At the DFT-r2SCAN level, an In atom (bonded to 6 O at 2.09 to 2.29 Å) in amorphous In₂O₃ (a-In₂O₃) (sample 3, generated by quenching, no defect introduced) (remark: such values missed their lab check, which had only other elements; a learned potential made the glass) shows a ¹¹⁵In quadrupolar coupling constant C_Q of -268 MHz and a ηQ of 0.50.

According to LAK on r2SCAN geometries, an In atom (bonded to 5 O; 3.00 Å from the defect) at interstitial H (charge -1; as a hydroxyl; nearest metals In at 2.5 Å, Zn at 2.6 Å, Ga at 2.6 Å, In at 2.6 Å and In at 3.0 Å) in amorphous indium gallium zinc oxide with an atomic ratio of In:Ga:Zn = 2:1:1 (remark: such values missed their lab check, which had only other elements; a learned potential made the glass; it may ionize in a larger cell; metals trap two of the electrons, and in HSE06 such forms are almost never as stable as charge +1; includes a lasting rearrangement of the glass) has a ¹¹⁵In quadrupolar coupling constant C_Q of -145 MHz.